Simulation summary

## clean InP(001)-(2×4) with surface heterodimers, neutral N atom on P's site, 2.77 nm² cell
ωB97M-V//r²SCAN+rVV10 results
remark: r2SCAN+rVV10 missed its lab check
segregation energy from the seventh atomic layer to the third atomic layer (negative if favourable): -0.33 eV
segregation energy from the seventh atomic layer to the fifth atomic layer (negative if favourable): -0.20 eV